When the reaction Rh(cod)(Cp)* → Rh(Cp)* + cod* on Rh(211) precovered with 11.2 H per nm² (1.78 nm² cell, cod: 1,5-cyclooctadiene) is calculated with rev-vdW-DF2 (remark: this method missed its lab check on clean surfaces' barriers; DFT didn't follow the whole path; the clean surface's value is doubtful), the ΔE<sub>TS</sub> relative to the clean surface (gas-phase reference for both) is 2.11 eV.
When an O atom (bonded to 4 In; 3.63 Å from the defect) at interstitial H (charge +1; as a hydroxyl; nearest metals Zn at 2.4 Å, In at 2.6 Å, Zn at 2.8 Å, In at 2.9 Å and In at 2.9 Å) in a-InZnO (In:Zn = 2:1) is calculated with DFT (r2SCAN) (remark: not checked against measurements; a learned potential made the glass; without the cell's charged background, about 0.2 eV higher per unit of positive charge; with the core hole its sign may differ), the initial-state O 1s core-level binding energy shift relative to the O average in the defect-free film is -0.18 eV and the initial-state O 1s core-level binding energy shift relative to the same atom in the defect-free structure is 0.21 eV.
When niobium trialuminide (I4/mmm) (D022 structure, uniaxial tension along [100] at a constant hydrostatic pressure of 4 GPa, all other stress components relaxed, stress and strain measured from the hydrostatic state) is calculated with DFT (r2SCAN) (remark: past the first instability in r2SCAN), the minimum acoustic wave modulus ρv_min² (15% strain in tension) is 15.1 GPa.
When Zr substituting for Ru at the Σ3 (111)[1-10] symmetric tilt grain boundary in RuAl with the CsCl structure (one impurity atom per 0.62 nm²) is calculated with DFT (r2SCAN) (remark: not checked against measurements), the solute binding energy at the most stable site relative to a substitutional site in bulk RuAl, negative if bound is -0.26 eV.
When the gas-phase ligand exchange MoHCp(CO)3 + Zn(C2H5)2 → Mo(C2H5)Cp(CO)3 + ZnH(C2H5) is calculated with transition-state theory with Eckart tunneling on PW6B95-D3(BJ)//ωB97X-D3(BJ) (remark: not checked against measurements; a lower saddle may exist), the log10 of the bimolecular rate constant in cm³/(molecule·s) at 100 °C (high-pressure limit) is -40.7, the log10 of the bimolecular rate constant in cm³/(molecule·s) at 200 °C (high-pressure limit) is -35.5, the log10 of the bimolecular rate constant in cm³/(molecule·s) at 300 °C (high-pressure limit) is -32.0 and the log10 of the bimolecular rate constant in cm³/(molecule·s) at 400 °C (high-pressure limit) is -29.6.
We ran RPBE-D3//r2SCAN+rVV10 on H<sub>2</sub>O<sub>2</sub> on the clean bixbyite In<sub>2</sub>O<sub>3</sub>(111) surface (undissociated, 0.56 molecules/nm²) (remark: at best metastable, as a reacted form is lower in r2SCAN+rVV10) and found that its E<sub>ad</sub> (negative values indicate attraction to the surface) is -0.89 eV.
When a C atom (in C4H10O2P; bonded to 2 H, C and P) of reacted BuPO3H2 (split into C4H10O2P (on W) and OH (on W)) on bare W(110) surface (adsorption density 0.67 nm⁻²) is calculated with r2SCAN on r2SCAN+rVV10 geometries (remark: other products may be lower), the Bader effective charge of carbon in the ground state is -0.56 e, the Bader charge on core-ionised C, counting the hole's positive charge is -1.31 e and the Bader electrons gained by the adsorbate upon core-hole creation (overestimates the charge transfer) is 0.57.
When MoCl<sub>4</sub> on CO/Mo(110) at a precoverage of 10.7 CO/nm² (simulation cell of 1.12 nm² in the surface plane) is calculated with rev-vdW-DF2 (remark: it may split as it lands; a ligand has nearly left the adsorbed molecule), the d(Cl_ads–Mo_surf), shortest is 2.54 Å and the longest Mo-Cl bond length in the adsorbate is 2.87 Å.
When Cu on Zn's site next to Na on Zn's site in wurtzite ZnO (P63mc) (charge -1, spin 1/2, about Cs symmetry, nucleus: Cu with 4 O at 1.86 to 2.00 Å, part of the defect and with the most spin) is calculated with DD-PBE0 on HSE06 geometries (remark: transition-metal guests' couplings missed their lab check; much of the isotropic part may be the PAW potential's error; the orbital term is left out, and may be large), the isotropic hyperfine coupling constant a<sub>iso</sub> for ⁶³Cu is -193 MHz.
We ran DD-PBE0 on O_i defect in amorphous In-Ga-Zn oxide, cation ratio In:Ga:Zn = 1:2:1 (at a site where it rests at charge 0 as a peroxide ion, with O bonded to In at 2.11 Å, In at 2.21 Å, and O bonded to Zn at 2.03 Å, Zn at 2.21 Å, In at 2.25 Å) (remark: a learned potential made the glass; not checked against measurements, and a related check on crystals missed; a single hole may be bound too weakly; one site in one model) and found that its acceptor level (0/-) below E<sub>c</sub> is 0.52 eV, its double acceptor level (-/2-) below E<sub>c</sub> is 1.90 eV, its acceptor level (0/-) above E<sub>v</sub> is 3.32 eV and its double acceptor level (-/2-) above E<sub>v</sub> is 1.94 eV.
When Si2H6 adsorbed on Ni-terminated δ-Ni2Si(100) (axes b < a < c) precovered with 5.7 Cl per nm² (1.05 nm² cell) is calculated with r2SCAN+rVV10//rev-vdW-DF2 (remark: the same calculation in rev-vdW-DF2 missed its lab check on clean surfaces; the layer rearranges into a higher form than its reference, and a lower one may exist; it may split as it lands), the adsorption energy, with more negative values meaning stronger binding is -1.82 eV and the adsorption energy difference from the bare surface (positive if weaker) is 1.62 eV.
When a nearest-neighbor F<sub>O</sub>–F<sub>O</sub> pair in HZO (Pc) (polar orthorhombic phase, Hf and Zr in alternate (001) planes, charge -1, spin 1/2, on the O site with 1 Hf and 2 Zr at a mean 2.11 Å and the O site with 1 Hf and 2 Zr at a mean 2.11 Å, about C1 symmetry, nucleus: Zr with 6 O at 2.09 to 2.55 Å and 1 F at 2.14 Å, 3.31 Å from the atom with the most spin) is calculated with r2SCAN on HSE06 geometries (remark: not checked against measurements; this charge is never the stable one), the ⁹¹Zr quadrupole coupling constant C<sub>Q</sub> is 36.1 MHz.
We ran ωB97M-V/C-PCM//B3LYP-D4 on the aqueous cleavage of the Si-O bond of SiF3-OSn(OH)3 (a cluster model of a silicate of Sn) by HF (3 further explicit waters, etchant at 1 mol/L, associative path) (remark: this method missed its lab check; includes the metal's uptake of water; the metal may hold too few waters; forms with a further bridge, which can be much lower, were left out) and found that its ΔG(INT3, adduct) vs. separated reactants at 25 °C is -53.9 kJ/mol, its free energy of the fourth transition state (Si–O bond breaking with hydrogen transfer) with respect to the isolated reactants at 25 °C is -23.7 kJ/mol and its G(product complex) − G(separated reactants) at 25 °C is -42.3 kJ/mol.
When Ti on La's site in hexagonal La2O3 (P-3m1) (charge 0, spin 1/2, about Cs symmetry, nucleus: O with 1 Ti at 1.91 Å and 3 La at 2.50 to 2.58 Å, 1.91 Å from the atom with the most spin, mean of 2 alike) is calculated with hybrid DFT (HSE06), the principal component of A(¹⁷O) with the smallest absolute value is 2.00 MHz, the ¹⁷O HFC principal value A<sub>ii</sub> (second largest in magnitude) is 4.28 MHz, the largest-magnitude principal value of the ¹⁷O hyperfine tensor is 5.67 MHz and the core-polarization contribution to the ¹⁷O isotropic hyperfine coupling constant is -1.86 MHz.
When a nearest-neighbor C<sub>Al</sub>–Ga<sub>Al</sub> pair in alpha-alumina (charge +3, spin 1, about C1 symmetry, nucleus: O with 3 Al at 1.84 to 2.03 Å, 2.81 Å from the atom with the most spin) is calculated with r2SCAN on HSE06 geometries (remark: in a test radical the isotropic part was over 25% off the all-electron value), the Fermi contact hyperfine coupling a<sub>iso</sub> of ¹⁷O is -41.6 MHz and the uniaxial hyperfine constant b of the oxygen-17 nucleus (A∥ = a + 2b) is -50.7 MHz.
When an O atom (bonded to 1 Ga and 2 Zn; to 1 In, 1 Ga and 1 Zn without the defect; 3.29 Å from the defect) at interstitial H (charge -1; as a hydroxyl; nearest metals Zn at 2.4 Å, In at 2.5 Å, Zn at 2.7 Å, In at 2.9 Å and In at 3.0 Å) in In-Ga-Zn oxide (amorphous, 2:1:2 metal atomic ratio) is calculated with DFT (r2SCAN) (remark: not checked against measurements; a learned potential made the glass; it may ionize in a larger cell; metals trap two of the electrons, and in HSE06 such forms are almost never as stable as charge +1; without the cell's charged background, about 0.2 eV higher per unit of positive charge; with the core hole its sign may differ), the initial-state O 1s core-level binding energy shift relative to the O average in the defect-free film is -0.20 eV and the initial-state O 1s core-level binding energy shift relative to the same atom in the defect-free structure is -0.33 eV.
We ran transition-state theory with Eckart tunneling on r2SCAN-D4//ωB97X-D3(BJ) on the gas-phase protolysis MoCp2Cl2 + N2H4 → Mo(NH2NH)CpCl2 + CpH (remark: the same calculation in ωB97M-V missed its lab check on rates; needs a change of spin, so may be far slower; a far lower saddle may exist) and found that its log₁₀ k<sub>∞</sub> at 100 °C (triplet PES, k<sub>∞</sub> in cm³ molec⁻¹ s⁻¹) is -22.7, its log₁₀ k<sub>∞</sub> at 200 °C (triplet PES, k<sub>∞</sub> in cm³ molec⁻¹ s⁻¹) is -21.0, its log₁₀ k<sub>∞</sub> at 300 °C (triplet PES, k<sub>∞</sub> in cm³ molec⁻¹ s⁻¹) is -19.8 and its log₁₀ k<sub>∞</sub> at 400 °C (triplet PES, k<sub>∞</sub> in cm³ molec⁻¹ s⁻¹) is -19.0.
When an In atom (bonded to 5 O; 3.99 Å from the defect) at an O vacancy (charge +2; the missing O was bonded to 2 Ga; nearest metals Ga at 1.9 Å, Ga at 2.7 Å, Ga at 2.8 Å, In at 2.8 Å and Ga at 3.1 Å) in amorphous In-Ga oxide (In:Ga = 1:2) is calculated with LAK on r2SCAN geometries (remark: such values missed their lab check, which had only other elements; a learned potential made the glass), the ¹¹⁵In quadrupolar coupling constant C_Q is -233 MHz.
We ran r2SCAN with HSE06 band edges on the point defect P<sub>O</sub> in monoclinic hafnium oxide (P2<sub>1</sub>/c) (4e Wyckoff site with mixed coordination by hafnium (3) and oxygen (1), ⟨d⟩ = 2.19 Å over all neighbours) (remark: an unsure finite-size correction; the host's gap may be too narrow; this method missed its lab check) and found that its transition level (7+/5+) above E<sub>v</sub> is 1.76 eV and its transition level (7+/5+) below E<sub>c</sub> is 3.93 eV.
When a C atom (in C2H8NOSi; bonded to 3 H and N; one of 2 alike) of the adsorbed product of the step O-SiH(NMe2)2* + H2O → O-SiH(NMe2)(OH)* + HNMe2 (earlier: SiH(NMe2)3 binds at O-H and loses NMe2 as HNMe2) on non-crystalline SiO<sub>2</sub> carrying 4.1 OH per nm² of surface (adsorption density 0.69 nm⁻²) is calculated with r2SCAN ΔSCF on r2SCAN+rVV10 geometries (remark: not checked against measurements; one small patch, and a learned potential made the glass; the surface is metastable, as it has a lower form; the product may have lower forms), the E<sub>B</sub>(C 1s) − E<sub>B</sub>(C 1s, C bonded to 3 H and N in gas-phase SiH(NMe2)3) is 0.19 eV.
When an O atom (bonded to 1 In and 3 Zn; 3.20 Å from the defect) at interstitial H (charge +1; as a hydroxyl; nearest metals Zn at 2.4 Å, In at 2.5 Å, In at 2.6 Å, In at 2.7 Å and In at 3.0 Å) in In-Ga-Zn oxide (amorphous, 5:1:6 metal atomic ratio) is calculated with HSE06 on r2SCAN geometries (remark: such values missed their lab check; a learned potential made the glass; the structure isn't a minimum in HSE06; the sign means little, as η is near 1), the ¹⁷O quadrupolar coupling constant C_Q is -1.94 MHz.
We ran hybrid DFT (HSE06) on the point defect F<sub>P</sub> in Ga<sub>3</sub>AlP<sub>4</sub> (P-43m) (ordered alloy) and found that its r<sub>min</sub>(F–Al), charge state q = +2 is 1.76 Å, its displacement of F from the lattice site in charge state +2 is 0.52 Å, its r<sub>min</sub>(F–Al), charge state q = 0 is 1.79 Å, its displacement of F from the lattice site in charge state 0 is 1.16 Å, its r<sub>min</sub>(F–Al), charge state q = -2 is 1.68 Å and its displacement of F from the lattice site in charge state -2 is 1.22 Å.
We ran DD-PBE0 on HSE06 geometries on a nearest-neighbor Au<sub>Si</sub>–Sn<sub>Si</sub> pair in diamond cubic silicon (charge 0, spin 1/2, about Cs symmetry, nucleus: Si with 4 Si at 2.36 Å, 3.82 Å from the atom with the most spin, mean of 2 alike) (remark: the isotropic part lacks core polarization) and found that its Si-29 contact hyperfine constant is -20.1 MHz and its anisotropic HF interaction constant b for ²⁹Si (defined by A∥ = a + 2b) is -4.16 MHz.
We ran r2SCAN+rVV10//rev-vdW-DF2 on Al(N(CH<sub>3</sub>)<sub>2</sub>)3(ads) + CuI(ads) → Al(N(CH<sub>3</sub>)<sub>2</sub>)3I(ads) + Cu(ads) on η2-CuAl(001) with mixed Al/Cu termination, axes b < c < a (remark: this method puts whole depositions too far uphill) and found that its ΔE<sub>rxn</sub> (species adsorbed separately) is 0.41 eV.
We ran r2SCAN+rVV10 on one adsorbed Ti atom on a (111)-oriented Pt substrate compressed by 3% along both in-plane directions (remark: not checked against measurements; the program warned about an electronic state) and found that its adatom migration barrier for hopping in the most favourable direction is 0.162 eV.
When the aqueous-phase hydrolysis of the Si-O linkage by water in the Si(OSiH<sub>3</sub>)<sub>2</sub>(OH)-OH cluster representing SiO<sub>2</sub> (3 additional explicit water molecules, pure water, associative mechanism) is calculated with ωB97M-V/SMD//B3LYP-D4 (remark: this method missed its lab check), the third-intermediate (adduct) electronic energy relative to the reactants at infinite separation is -9.4 kJ/mol, the ΔE<sub>elec</sub> of TS4 (Si–O cleavage) vs. separated reactants is -4.3 kJ/mol and the electronic energy of the post-reactive complex measured from the reactants at infinite separation is -42.3 kJ/mol.
We ran rev-vdW-DF2//r2SCAN+rVV10 on the removal of one surface atom as AuCl(g) on clean Au(100) surface after uptake of 0.7 Cl atoms/nm² (lateral cell area of 1.34 nm²) (remark: not checked against measurements; an upper bound) and found that its minimum removal energy over the sites sampled, any ligands coming from the surface is 3.45 eV.
We ran DFT (r2SCAN) on an O atom (bonded to 1 In and 2 Ga; 2.86 Å from the defect) at interstitial H (charge -1; as a hydroxyl; nearest metals Ga at 2.5 Å, In at 2.6 Å, In at 2.7 Å, In at 3.0 Å and In at 3.2 Å) in In-Ga-Zn oxide (amorphous, 2:3:1 metal atomic ratio) (remark: not checked against measurements; a learned potential made the glass; it may ionize in a larger cell; metals trap two of the electrons, and in HSE06 such forms are almost never as stable as charge +1; without the cell's charged background, about 0.2 eV higher per unit of positive charge; with the core hole its sign may differ) and found that its initial-state O 1s core-level binding energy shift relative to the O average in the defect-free film is -0.39 eV and its initial-state O 1s core-level binding energy shift relative to the same atom in the defect-free structure is -0.49 eV.
We ran hybrid DFT (HSE06) on H_i near the o-HfO<sub>2</sub>(100)/a-SiO<sub>2</sub> interface (1.8 Å inside a-SiO<sub>2</sub> from interface 1, coordinated by 1 O (q = +1) or 1 Si (q = -1)) (remark: one site in one model; a metastable level; the H stays a proton, with its electrons on the stack's own atoms; this method missed its lab check; includes rebonding) and found that its vertical 0 → +1 transition level above the valence band maximum of orthorhombic HfO<sub>2</sub> is 3.09 eV, its Franck-Condon relaxation energy in charge state +1 after the vertical transition from 0 is 2.03 eV and its configuration-coordinate difference ΔQ between the +1 and 0 charge states is 7.7 amu^½ Å.
When an extra Mo atom in amorphous SiO2 of low density (charge +1, Fermi level at mid-gap, mean over cells' lowest sites) is calculated with r2SCAN+rVV10 on r2SCAN geometries (remark: not checked against measurements; the glass is a bond-switching model), the heat of solution relative to bulk Mo is 4.32 eV and the insertion energy relative to an isolated Mo atom is -1.67 eV.
When P at a vacancy trap on the Rh sublattice of rhodium silicide (Pnma) (5 Rh and 3 Si neighbouring P, after migration of one Si from its own sublattice to that of Rh, energy to create the vacancy included, P supplied by PH<sub>3</sub> liberating H<sub>2</sub>, Rh removed to a pure Rh reservoir) is calculated with r2SCAN+rVV10 on rescaled r2SCAN geometries (remark: not checked against measurements), the energy of solution ΔE<sub>sol</sub> (ZPE not included) is 2.94 eV and the energy of dissolution (r2SCAN ZPVE included) is 2.76 eV.
We ran optB88-vdW//rev-vdW-DF2 on the fragmentation of adsorbed Si<sub>2</sub>Cl<sub>6</sub> into adsorbed SiCl<sub>2</sub>SiCl<sub>3</sub> and one chlorine adatom on the Si-terminated (111) face of C54 TiSi<sub>2</sub> precovered with fluorine at an areal density of 13.2 atoms/nm² (simulation cell of 1.36 nm² in the surface plane) (remark: the same calculation in rev-vdW-DF2 missed its lab check on clean surfaces' barriers; the surface itself rearranges; the layer rearranges into a lower form than its reference; the layer has a lower arrangement that the search missed; counts from the reactant's rearranged layer; the top may be too high, as its layer is in a higher form than the reactant's; the search may have missed a lower arrangement of the layer; may include a further rebuilding of the surface; the layer is metastable; the barrier may be too low, as DFT didn't follow the whole path) and found that its E<sub>a</sub> from the adsorbed reactant is 1.24 eV.